Simulation summary

a single Y adatom on Au(100) | r2SCAN+rVV10 | nearest-neighbour distance to Au at the saddle point for the most facile hop 2.59 Å | height above the topmost atom of the clean surface at the saddle point of the lowest-barrier hop 1.69 Å | QTAIM (Bader) charge at the saddle point of the lowest-barrier hop 1.75 e | magnitude of the adatom's Hirshfeld spin moment at the transition state of the lowest-barrier hop 0.00 μ_B